First-principles data

- orthorhombic VNa3O4 (space group Pmn2_1), ion: Na, by: vacancy: the learned potential PET-MAD (on structures that it relaxed and DFT didn't) migration barrier for Na by vacancies, by a learned potential 0.44 eV, migration barrier for Na by vacancies in all three directions, by a learned potential 0.62 eV
- MgPt2 (space group I4/mcm), (101) surface: PBE surface energy 0.01 J/m²
- tetragonal Ga4V2Hf (space group I4/mmm), (101) face: r²SCAN surface energy 1.61 J/m²
- tetragonal BaLi2SiTe4 (space group I-42m): r²SCAN density 4.49 g/cm³, energy above competing phases -25 meV/atom, cohesive energy 3.43 eV/atom
- orthorhombic PtRb6Te (space group Amm2): rev-vdW-DF2 volume 52.9 Å³ per atom
- orthorhombic ScOF (space group Fdd2): G0W0 from r2SCAN least direct gap by G0W0 from r2SCAN 7.73 eV, excess of the least direct gap over the band gap by G0W0 from r2SCAN 0.11 eV
- monoclinic Bi2AgO6 (space group P2_1/c): r²SCAN volume 13.7 Å³ per atom
- Si(111) with 1/3 ML each of H, OH and SH under +2% strain: VASP (HSE06) ionisation potential 5.14 eV, electron affinity 4.11 eV
- BaZnO2 (space group P3121): r²SCAN density 5.80 g/cm³, energy above competing phases -11 meV/atom, cohesive energy 4.56 eV/atom
- orthorhombic NbZr11Rb2Te8 (space group Cmmm): r²SCAN net moment 0.00 μB per atom
- GaAs, doped with 10^16.4 cm⁻³ C, grown at 600 °C with anion share 0.38 and 10^−1 bar of hydrogen, annealed at 400 °C: VASP (PBEsol) (remark: an upper limit) log10 of the compensating charge per cm³ 12
- cubic TaBaO3 (space group Pm-3m), (100) face: r²SCAN surface energy 1.31 J/m²
- tetragonal Cu2BaSeS (space group I4mm): r2SCAN+rVV10 volume 19.9 Å³ per atom
- trigonal Pa6Cs2As9 (space group P-31m), (0001) face, another cut: PBE surface energy 0.42 J/m²
- orthorhombic NbPS (space group Immm), (011) face: PBE work function 5.21 eV
- orthorhombic RuYB2 (space group Pnma): PBE volume 12.5 Å³ per atom